Task: estimate the r2SCAN result for NiPt3Zn4 in I4/mmm.
Answer: optical reflectivity R at 450 nm 51 %, optical reflectivity R at 550 nm 58 %, optical reflectivity R at 633 nm 60 % and optical reflectivity R at 650 nm 61 %